Sc-Ni compound ScNi5 in P6/mmm, no. 191; r²SCAN; Sc-projected mean phonon frequency: 159 cm-1; Ni-projected mean phonon frequency: 206 cm-1
AgAlGeSe4 in I-4, no. 82; r2SCAN+rVV10; Ag-projected mean phonon frequency: 78 cm-1; Al-projected mean phonon frequency: 305 cm-1; Ge-projected mean phonon frequency: 201 cm-1; Se-projected mean phonon frequency: 149 cm-1
silver gallium germanium sulfide (AgGaGeS4) in I-4, no. 82; r²SCAN; Ag-projected mean phonon frequency: 72 cm-1; Ga-projected mean phonon frequency: 179 cm-1; Ge-projected mean phonon frequency: 207 cm-1; S-projected mean phonon frequency: 258 cm-1
Co2O(PO4) in C2/c, no. 15; r2SCAN+U; Co-projected mean phonon frequency: 223 cm-1; P-projected mean phonon frequency: 644 cm-1; O-projected mean phonon frequency: 496 cm-1
Na-Mg-Pb compound Na2MgPb in P6_3/mmc, no. 194; r²SCAN; Na-projected mean phonon frequency: 129 cm-1; Mg-projected mean phonon frequency: 179 cm-1; Pb-projected mean phonon frequency: 64 cm-1
strontium calcium telluride Sr5Ca3Te8 in R-3m, no. 166; r2SCAN+rVV10; Sr-projected mean phonon frequency: 110 cm-1; Ca-projected mean phonon frequency: 150 cm-1; Te-projected mean phonon frequency: 91 cm-1
alpha-trilithium antimonide; r²SCAN; Li-projected mean phonon frequency: 282 cm-1; Sb-projected mean phonon frequency: 96 cm-1
strontium calcium telluride SrCa2Te3 in Immm, no. 71; r2SCAN+rVV10; Sr-projected mean phonon frequency: 114 cm-1; Ca-projected mean phonon frequency: 153 cm-1; Te-projected mean phonon frequency: 92 cm-1
hexagonal titanium diboride; r²SCAN; Ti-projected mean phonon frequency: 320 cm-1; B-projected mean phonon frequency: 674 cm-1
K8Bi2Se in Immm; r2SCAN+rVV10; K-projected mean phonon frequency: 94 cm-1; Bi-projected mean phonon frequency: 52 cm-1; Se-projected mean phonon frequency: 76 cm-1
Rb3BP2 in C2/c; r2SCAN+rVV10; Rb-projected mean phonon frequency: 70 cm-1; B-projected mean phonon frequency: 572 cm-1; P-projected mean phonon frequency: 211 cm-1
VAs2O7 in P2_1, no. 4; r2SCAN+U; V-projected mean phonon frequency: 312 cm-1; As-projected mean phonon frequency: 322 cm-1; O-projected mean phonon frequency: 467 cm-1
CuScZrS4 in Imma; r²SCAN; Cu-projected mean phonon frequency: 120 cm-1; Sc-projected mean phonon frequency: 213 cm-1; Zr-projected mean phonon frequency: 153 cm-1; S-projected mean phonon frequency: 252 cm-1
aluminum chromium rhodium oxide AlCrRhO6 in P4_2nm, no. 102; r²SCAN; Al-projected mean phonon frequency: 386 cm-1; Cr-projected mean phonon frequency: 285 cm-1; Rh-projected mean phonon frequency: 265 cm-1; O-projected mean phonon frequency: 485 cm-1
Ti2Ge3Si in Pmma, no. 51; r²SCAN; Ti-projected mean phonon frequency: 238 cm-1; Ge-projected mean phonon frequency: 175 cm-1; Si-projected mean phonon frequency: 278 cm-1
Zn2Ge2AsP3 in C2, no. 5; r²SCAN; Zn-projected mean phonon frequency: 155 cm-1; Ge-projected mean phonon frequency: 197 cm-1; As-projected mean phonon frequency: 188 cm-1; P-projected mean phonon frequency: 310 cm-1
BaSn3 in P63/mmc; r²SCAN; Ba-projected mean phonon frequency: 71 cm-1; Sn-projected mean phonon frequency: 85 cm-1
Mg2FeAsO6 in R3, no. 146; r2SCAN+U; Mg-projected mean phonon frequency: 342 cm-1; Fe-projected mean phonon frequency: 249 cm-1; As-projected mean phonon frequency: 306 cm-1; O-projected mean phonon frequency: 475 cm-1
bismuth scandium sulfide Bi3ScS6 in P2_1/m, no. 11; r2SCAN+rVV10; Bi-projected mean phonon frequency: 79 cm-1; Sc-projected mean phonon frequency: 162 cm-1; S-projected mean phonon frequency: 213 cm-1
AgCu2AsTe4 in I-42m, no. 121; r2SCAN+rVV10; average phonon frequency: 119 cm-1; first-moment Debye temperature: 227 K; max. phononic bandgap width: 0 cm-1; phonon zero-point energy E_ZP: 22.0 meV per atom; constant-volume specific heat capacity at 298 K: 0.235 J/g·K
Ca-Zn compound CaZn5 in P6/mmm, no. 191; r²SCAN; Ca-projected mean phonon frequency: 166 cm-1; Zn-projected mean phonon frequency: 133 cm-1
barium hafnium titanium oxide Ba4Hf3TiO12 in Amm2, no. 38; r²SCAN; Ba-projected mean phonon frequency: 105 cm-1; Hf-projected mean phonon frequency: 167 cm-1; Ti-projected mean phonon frequency: 321 cm-1; O-projected mean phonon frequency: 380 cm-1
barium manganese selenide BaMnSe2 in P2_1/c, no. 14; r2SCAN+rVV10; Ba-projected mean phonon frequency: 87 cm-1; Mn-projected mean phonon frequency: 160 cm-1; Se-projected mean phonon frequency: 126 cm-1
ammonium aluminium carbonate hydroxide (NH4Al(CO3)(OH)2) in Pnma, no. 62; r2SCAN+rVV10; N-projected mean phonon frequency: 636 cm-1; H-projected mean phonon frequency: 1727 cm-1; Al-projected mean phonon frequency: 427 cm-1; C-projected mean phonon frequency: 1017 cm-1; O-projected mean phonon frequency: 513 cm-1